First-principles data

[HSE06] HfZrO4 (space group Cmmm), Gd on Hf's site, with the pure elements as reservoirs (remark: a lower state may be missing; a hybrid suits this metal reservoir poorly; the guest's 4f shell is frozen; not checked against measurements): formation energy with Fermi level in mid gap = 1.37 eV, most stable charge with Fermi level in mid gap = -1 e, formation energy with Fermi level at valence band top (charge +1) = 3.35 eV, formation energy with Fermi level at valence band top (charge -1) = 4.03 eV
[rev-vdW-DF2 with HSE06 band edges] 4H-silicon carbide (space group P6_3mc, #186), scandium substituting for carbon, 2b site, 4 Si neighbours, mean distance 1.88 Å, μi = μi(elemental phase) (remark: not converged with the cell's size; not checked against measurements): formation energy with Fermi level in mid gap = 6.90 eV, most stable charge with Fermi level in mid gap = 1 e
[rev-vdW-DF2 with HSE06 band edges] aluminum nitride, strontium substituting for aluminum, using elemental reference phases for the atomic chemical potentials (remark: not converged with the cell's size; not checked against measurements): formation energy with Fermi level in mid gap = 4.63 eV, most stable charge with Fermi level in mid gap = -1 e
[HSE06] rhombohedral BTO, carbon substituting for barium, using elemental reference phases for the atomic chemical potentials (remark: not checked against measurements): formation energy with Fermi level in mid gap = 5.77 eV, most stable charge with Fermi level in mid gap = 2 e, formation energy with Fermi level at valence band top (charge +2) = 1.48 eV, formation energy with Fermi level at valence band top (charge 0) = 8.83 eV
[HSE06] α-stannous oxide (space group P4/nmm, #129), platinum interstitial, using elemental reference phases for the atomic chemical potentials (remark: an unsure finite-size correction; a lower state may be missing; a hybrid suits this metal reservoir poorly; not checked against measurements): formation energy with Fermi level in mid gap = 1.42 eV, most stable charge with Fermi level in mid gap = 0.00 e, formation energy with Fermi level at valence band top (charge 0) = 1.42 eV
[HSE06] disilicon dinitride oxide (space group Cmc2_1, #36), nickel substituting for silicon, using elemental reference phases for the atomic chemical potentials (remark: a hybrid suits this metal reservoir poorly; not checked against measurements): formation energy with Fermi level in mid gap = 5.06 eV, most stable charge with Fermi level in mid gap = -1 e, formation energy with Fermi level at valence band top (charge +1) = 6.82 eV, formation energy with Fermi level at valence band top (charge 0) = 7.26 eV, formation energy with Fermi level at valence band top (charge -1) = 8.36 eV, formation energy with Fermi level at valence band top (charge -2) = 11.74 eV
[r²SCAN+rVV10 with HSE06 band edges] arsenic selenide (space group C2/m, #12), molybdenum substituting for arsenic, 4i site, CN = 6 (Se), d_avg = 2.68 Å, each μ equal to that of the pure element (remark: not checked against measurements): formation energy with Fermi level in mid gap = -0.80 eV, most stable charge with Fermi level in mid gap = 0.00 e
[rev-vdW-DF2 with HSE06 band edges] α-germanium monoselenide (space group Pnma, #62), tantalum substituting for germanium, using elemental reference phases for the atomic chemical potentials (remark: not checked against measurements): formation energy with Fermi level in mid gap = 1.52 eV, most stable charge with Fermi level in mid gap = 1 e
[r²SCAN with HSE06 band edges] PbZrO3 (space group Pbam), Gd on Zr's site, with the pure elements as reservoirs (remark: the guest's 4f shell is frozen; not checked against measurements): formation energy with Fermi level in mid gap = 1.35 eV, most stable charge with Fermi level in mid gap = -1 e
[r²SCAN with HSE06 band edges] aluminum arsenide, ruthenium substituting for aluminum, using elemental reference phases for the atomic chemical potentials (remark: not checked against measurements): formation energy with Fermi level in mid gap = 2.96 eV, most stable charge with Fermi level in mid gap = 0.00 e
[r²SCAN with HSE06 band edges] germanium, substitutional cadmium, using elemental reference phases for the atomic chemical potentials (remark: an unsure finite-size correction; not checked against measurements): formation energy with Fermi level in mid gap = 1.55 eV, most stable charge with Fermi level in mid gap = -1 e
[rev-vdW-DF2 with HSE06 band edges] GaAl7N8 (space group Cm), Mo on Al's site, an ordered alloy, on the 4b site with 4 N neighbours at a mean 1.89 Å, with the pure elements as reservoirs (remark: not checked against measurements): formation energy with Fermi level in mid gap = 4.82 eV, most stable charge with Fermi level in mid gap = 1 e